Calculated properties

Compound & Symmetry & Case & Method & Remark & Maximum zone-center phonon frequency (no LO-TO splitting) [cm⁻¹] \\
\hline
Ba2TcH7 & Cm & - & PET-OMat-S+D3(BJ) (machine-learned potential) & without LO-TO splitting & 1922 \\
MgYAu2 & Fm-3m & - & LDA & without LO-TO splitting & 219 \\
Cs4TlI4Cl & I4 & +0.8% uniaxial strain along [100] & GGA-PBEsol & without LO-TO splitting & 110 \\
ZnRhCuSi & F-43m & - & GGA-PBEsol & without LO-TO splitting & 259 \\